Simulation summary

We ran diffusion Monte Carlo on cohesion (with LDA's fixed nodes, against r2SCAN+rVV10) on C5H4O3N2S2 (P-1) and found that its correction by diffusion Monte Carlo to the cohesive energy is -0.12 eV per atom.